Computed values

cubic cesium hafnium bromide(111) slab, 6.2 Å film; HSE12s; calculated direct gap E_g,dir 4.753 eV
Ti5Te4 [I4/m, No. 87], Br replacing Te, 1 in 12; BEEF-vdW; mean density of states in a window of roughly ±0.4 eV centred on E_F 0.887 states/eV per atom